DFT results

HSE gives Ba_Ga in CuAu-ordered GaAlAs2 (atomically ordered alloy) (remark: this charge state isn't settled) a r_min(Ba–As), charge state q = +1 of 2.90 Å and an off-center displacement of Ba (charge state +1) of 1.04 Å.